Task: estimate the SCAN result for Zn2SeS (space group P-4m2) (remark: doubtful; without LO-TO splitting).
Answer: highest Γ-point phonon frequency 289 cm⁻¹

Q: What does GGA-PBEsol give for TaNbMo2 (space group P2/m)?
A: The shortest Ta nearest-neighbour distance is 2.745 Å and the longest Ta–neighbour distance in the first coordination sphere is 2.802 Å.